Simulation summary

alpha-quartz silicon dioxide [No. 154], Sc at the Si position (ScSi), spin-polarized, total moment 1 μB at charge state 0 and 0 μB at charge state -1; HISS (remark: the carrier changes its orbital on the way; such barriers missed their lab check, and real ones can be far lower); hole capture barrier from Marcus theory (initial charge state -1) 0.05 eV
amorphous form of Ga2O3, Ga atom (neighbours O at 1.86, 1.93, 1.93 and 1.99 Å; nearest metal Ga at 2.90 Å; 1.85 Å from the defect) at an O vacancy (charge +1; the missing O was bonded to 3 Ga; nearest metals Ga at 1.8 Å, Ga at 1.8 Å, Ga at 2.8 Å, Ga at 3.1 Å and Ga at 3.6 Å); LAK on r²SCAN geometries (remark: a learned potential made the glass; this form is never the stable one in HSE06); spin-up minus spin-down s-electron count in the atomic PAW sphere 0.042 electrons; p-orbital spin population in the atom's PAW sphere 0.041 electrons; local d spin magnetization in the PAW sphere 0.011 electrons
H-covered Si(001)-2×1, reaction PH3(g) + H* → PH2* + H2(g) (exchange with a surface group; the two bonds swap partners) at a surface Si atom, 2.36 nm² cell; transition-state theory on ωB97M-V//r²SCAN+rVV10 (remark: not checked against measurements); log rate (base 10, s⁻¹ per free site) with the gas at 1 Torr as the initial state, at 400 °C -14.4; log rate (base 10, s⁻¹ per free site) with the gas at 1 Torr as the initial state, at 600 °C -10.4; log rate (base 10, s⁻¹ per free site) with the gas at 1 Torr as the initial state, at 800 °C -7.8; log rate (base 10, s⁻¹ per free site) with the gas at 1 Torr as the initial state, at 1000 °C -6.0; log10(k/s⁻¹) from the adsorbed state at 400 °C -6.8; log10(k/s⁻¹) from the adsorbed state at 600 °C -2.5
gaseous HfF4(py), name: tetrafluoro(pyridine)hafnium; ωB97X-D3(BJ); energy of zero-point vibrations 2.720 eV
gaseous Mo(CO)3(NH3)⁻, doublet, anion of: amminetricarbonylmolybdenum; ωB97X-D3(BJ); shortest distance from the central molybdenum atom to a ligand carbon atom 1.896 Å; largest Mo–C separation between centre and ligand 1.936 Å; distance between the molybdenum and nitrogen atoms 2.322 Å; θ_min(C–Mo–C) 83 °; widest C–Mo–C angle 86 °; θ_min(C–Mo–N) 100 °
interstitial hydrogen in amorphous InGaZnO4 quenched at 270 K/ps, charge: +1, species: hydroxyl, metal neighbors of O: Ga 1.92 Å, Zn 2.17 Å, In 2.19 Å, H to next O: 1.73 Å; r²SCAN (remark: a learned potential made the glass; this method's wavenumbers just missed their lab check); calculated harmonic O-H stretch frequency 3234 1/cm; O–H bond length 0.989 Å; Bader charge on H 0.61 e
reaction NiCp2* → Ni(Cp)* + (Cp)* on Ni/Si-terminated NiSi(111) precovered with 2.6 Si per nm², periodic surface cell of 1.54 square nanometres; harmonic transition-state theory on optB88-vdW//rev-vdW-DF2 (remark: the same calculation in rev-vdW-DF2 missed its lab check on clean surfaces' barriers; the path may rise further; only an estimate, as no saddle converged; may be too fast, as any rise to the separated fragments isn't counted); log10 of the forward rate constant in s⁻¹ at 200 °C -1.9; log10 of the forward rate constant in s⁻¹ at 300 °C 0.8; log10 of the forward rate constant in s⁻¹ at 400 °C 2.7; log10 of the reactive sticking coefficient at 300 °C -4.5
amorphous In-Ga-Zn-O (In:Ga:Zn = 5:1:3), O atom (bonded to 3 In and 1 Ga; 3.05 Å from the defect) at interstitial H (charge +1; as a hydroxyl; nearest metals Zn at 2.4 Å, In at 2.7 Å, Ga at 2.8 Å, In at 2.8 Å and Zn at 3.0 Å); r²SCAN (remark: not checked against measurements; a learned potential made the glass; without the cell's charged background, about 0.2 eV higher per unit of positive charge; with the core hole its sign may differ); O 1s XPS binding energy shift (initial-state approximation) referenced to the mean of all O sites in the defect-free film 0.57 eV; O 1s BE shift (initial state only, same atom, defective minus pristine) 0.06 eV
otherwise H-covered Si(001)-2×1, with one As atom just under the site, reaction Si2H6(g) → SiH3* + SiH3* (dissociative adsorption) at the two atoms of one dimer (bare Si and bare Si), 2.36 nm² cell; rev-vdW-DF2//r²SCAN+rVV10 (remark: not checked against measurements); E_ads of the unreacted molecule (negative = bound) -0.44 eV; E_rxn (product vs. separated reactants) -1.69 eV
monoclinic P21/c Hf0.5Zr0.5O2, epitaxial constraint: polar phase (001), biaxial strain 0%, orientation of lowest energy for this phase, 1 SQS, Hf16Zr16O64; r²SCAN (remark: not checked against measurements); direction-averaged clamped-strain static permittivity 18.9; strain-clamped static relative permittivity normal to the film, longest cell axis out of plane and unique twofold axis in plane 15.8; average high-frequency dielectric constant ε∞ 4.73; smallest principal component of the clamped static dielectric tensor 15.5; middle principal static relative permittivity at fixed strain 20.4; largest principal static dielectric constant at fixed strain 21.0
a-Al2O3 with a surface OH coverage of 7.2 per nm², full inhibitor layer of (3-aminopropyl)triethoxysilane (bound by APTES + OH* → SiC9H22NO3* + H2O), lateral cell area 1.11 nm², 2.7 molecules per square nanometre; optB88-vdW//r²SCAN+rVV10 (remark: r2SCAN+rVV10 missed its lab check on layers' densities and losses; another form of the layer is likelier; one patch of a glass that a learned potential made; some protons have moved; the full layer is unfavourable at 200 °C and 100 Pa; the slab has a lower form); average reaction energy per molecule -0.79 eV; ΔEr of re-attaching the weakest-held molecule -0.60 eV
amorphous In-Zn-O with In:Zn = 1:3, O atom (bonded to 2 In and 2 Zn; 3.41 Å from the defect) at an O vacancy holding two H (charge +2; as one H on metal and a hydroxyl; the missing O was bonded to 2 In and 2 Zn; nearest metals Zn at 1.8 Å, Zn at 2.3 Å, In at 2.5 Å, In at 2.6 Å and Zn at 2.8 Å); r²SCAN (remark: such values missed their lab check; a learned potential made the glass); nuclear quadrupole coupling constant C_Q of ¹⁷O 2.08 MHz; electric field gradient asymmetry parameter 0.44
Ge-site-doped SiGe (F-43m) with 8.7×10²⁰ Bi atoms per cm³ (3.7% of that sublattice), ordered-alloy model without spin-orbit coupling, periodic arrangement of neutral dopant atoms, undoped bulk r2SCAN cell dimensions; TASK on r²SCAN geometries (remark: the same calculation in HSE06 missed its lab check); optical effective mass of the undoped host in the rigid-band approximation at the same electron concentration 0.362 m_0; unscreened plasma frequency ħω_p (rigid-band model of the undoped host, same electron density) 1.82 eV
CuAl2 [I4/mcm], interstitial I, another low site, I takes a site of Al and pushes that atom out, I next to 4 Cu and 12 Al, host Al displaced off the lattice sites, 0.18 Å from the nearest ideal Al site; r²SCAN; Bader charge on I -0.54 e; QTAIM atomic basin volume of I 25.8 Å3
Mo(110) with half a monolayer of O adsorbed at three-fold hollows in a (2×1) pattern, C atom (in C6H15O3Si; bonded to 3 H and C; one of 3 alike) of reacted Si(OEt)4 (split into C6H15O3Si (on Mo and O) and C2H5O (on Mo)), 0.89 nm⁻² coverage; RPBE ΔSCF on r²SCAN+rVV10 geometries (remark: not checked against measurements; other products may be lower; the hole is probably overscreened in this small cell; a charge-transfer final state, so the main line may lie higher); core-level C 1s binding-energy shift (relative to C bonded to 3 H and C in gaseous Si(OEt)4, after adding the adsorbate-free surface's work function) 0.25 eV
bare Cu(110), reaction [C4H9S]* + Hf(NMe2)4 → NMe2* + [C4H9S]Hf(NMe2)3 (Hf(NMe2)4 = tetrakis(dimethylamido)hafnium) at a full inhibitor layer of butanethiol (bound by BuSH → C4H9S* + ½ H2; 5.6 per nm²), 1.08 nm² cell, gas at 10 Pa; transition-state theory on rev-vdW-DF2//r²SCAN+rVV10 (remark: not checked against measurements; a structure isn't fully relaxed; a surface atom is drawn up, over an unknown barrier; an inhibitor lifts off the surface, over an unknown barrier; from a constrained structure, not a true saddle; includes a rearrangement of the surface; the top may be a constrained point on the way into the layer; with estimated vibrations); Arrhenius activation energy of the reaction from the adsorbed state at 250 °C 2.48 eV; base-10 logarithm of the unimolecular rate constant from the adsorbed state in s⁻¹ at 250 °C -14.0; log10 of the reactive sticking probability at 250 °C -29.7
gas-phase reaction NbCl4(OH) → NbCl4 + OH; a collision-limit estimate on ωB97M-V//PBE0-D3(BJ) (remark: not checked against measurements); upper bound on log10(k∞/s⁻¹) at 200 °C -18.8; upper bound on log10(k∞/s⁻¹) at 300 °C -12.4; upper bound on log10(k∞/s⁻¹) at 400 °C -8.0
Si–Si bond scission in Si(SiH3)F2-SiH3 (Si cluster model) by aqueous HF in the presence of HCl, extra explicit H2O: 3, etchant: 1 mol/L, preassociated, mechanism: associative; ωB97M-V/SMD//B3LYP-D4 (remark: this method missed its lab check); Gibbs energy change ΔG for forming the prereaction complex from the separated reactants at 25 °C 20.5 kJ mol⁻¹; Gibbs free energy difference ΔG at 25 °C of transition state 1 (Si-F formation accompanied by H transfer) with respect to the sum of the isolated reactants 41.4 kJ mol⁻¹; free energy of the adduct intermediate relative to the isolated reactants at 25 °C 35.7 kJ mol⁻¹; G_rel(TS2) for Si-Si scission and H transfer (T = 25 °C, isolated reactants = 0) 104.9 kJ mol⁻¹; relative free energy of the product complex (PC) at 25 °C, with the sum of the isolated reactants set to zero -106.4 kJ mol⁻¹
surface-hydroxylated m-HfO2(-111) (2.3 OH_t and 2.3 OH_br per nm²), surface Hf atom (bonded to 6 O, and to O of the adsorbate; 1.8 Å below the adsorbate-free surface's top heavy atom) beside intact adsorbed CO2, 0.76 nm⁻² coverage; r²SCAN ΔSCF on r²SCAN+rVV10 geometries (remark: its lab check passed, but had no case like this; its calibration, in a metal, may not carry over; at best metastable, as a reacted form is lower; less sure for a transition metal in a compound); Hf 4f7/2 core-level binding energy (CLBE, from the surface's pre-adsorption vacuum level, aligned to one measured peak) 21.54 eV
rhodium aluminide [No. 221], suspended (110)-oriented film, 0.63 nm in thickness,, 3 atomic layers thick, top surface covered by an ordered fluorine overlayer at 8 atoms nm⁻²; RPBE on rescaled r²SCAN geometries (remark: this method missed its lab check on elements' work functions); average work function of the top and bottom surfaces 5.61 eV
the gas-phase dissociative electron attachment e⁻ + CoCp(NH3) → CoCp⁻ + NH3; B2GP-PLYP-D3(BJ)//ωB97X-D3(BJ) (remark: not checked against measurements; a structure keeps a stray imaginary mode); thermodynamic energy threshold E_thr at 0 K 0.61 eV
reaction 2 MoOCl4(g) + 7/2 SiH3N(CH3)2(g) → MoSi2(s) + MoO2Cl2(g) + 3/2 SiCl4(g) + 7/2 CH3NCH2(g) + 7 H2(g); rev-vdW-DF2 (remark: this method missed its lab check, putting depositions too far uphill); reaction energy (electronic) -0.26 eV; reaction Gibbs energy at 200 °C with all gaseous species at partial pressures of 1 bar -5.32 eV; reaction Gibbs energy at 300 °C with all gaseous species at partial pressures of 1 bar -6.20 eV; reaction Gibbs energy at 400 °C with all gaseous species at partial pressures of 1 bar -7.08 eV
clean (100)-oriented TiN surface, surface N atom (bonded to 5 Ti, and to Mo of the adsorbate; 0.1 Å below the adsorbate-free surface's top heavy atom) beside intact adsorbed MoO2Cl2, 0.86 nm⁻² coverage; RPBE ΔSCF on r²SCAN+rVV10 geometries (remark: its lab check passed, but had no case like this); N 1s binding energy (referenced to the Fermi level, calibrated to one measured line) 397.87 eV; EB(N 1s) − EB(substrate N 1s) 0.65 eV
dysprosium aluminate perovskite; DFT-LDA; static εr (at 0 K) 15.8